Simulation summary

At the DFT-PBEsol level, InPd (P6₃/mmc) (remark: without LO-TO splitting) shows a highest phonon wavenumber at q = 0 (without LO–TO splitting) of 194 1/cm. At the DFT (r2SCAN) level, NaAgS (F4̄3m) shows a formation energy per atom of -0.69 eV atom⁻¹. According to r²SCAN+D4, Ag4C2SO5 (Pm) has a cell volume per atom of 13.5 Å³/atom. At the DFT (r2SCAN) level, Sc₃AuO₆ (P1̄) shows a directional harmonic mean hole mass ⟨1/m_h*⟩⁻¹ of 1.761 m_0.